PBEsol+SOC run on orthorhombic FeCoB (iron cobalt boride) in No. 46 finished: electronic density of states near the Fermi level (within about 0.4 eV) = 0.828 states/eV per atom, highest spin moment of any atom = 2.063 μ_B, maximum absolute local orbital moment = 0.039 μ_B
HSE06 hybrid DFT run on trigonal Pb2Zn2S3Se in No. 156 (remark: without LO-TO splitting) finished: top zone-centre optical mode = 308 cm-1
DFT (PBEsol) run on rhombohedral Hg2Zn2Se3Te in No. 160 (remark: without LO-TO splitting) finished: top zone-centre optical mode = 219 cm-1
DFT (PBEsol) run on orthorhombic ordered Mo0.375W0.625 in No. 25 finished: lowest zone-center optical phonon frequency (negative if imaginary) = 103.1 cm-1, EPC constant λ = 0.315, electron MFP at room temperature = 8.559 nm
HSE06 hybrid DFT run on ScV5 in Cmmm finished: calculated band gap Eg = 0.00 eV
MS2 run on LaTaO4 in Cmc21 finished: calculated smallest direct gap = 3.812 eV
HSE06 hybrid DFT run on tetragonal strontium sulphate (SrSO4) in No. 141 finished: calculated smallest direct gap = 7.674 eV
TPSSh run on CsNaAg2Se2 in P-3m1 finished: calculated smallest direct gap = 0.875 eV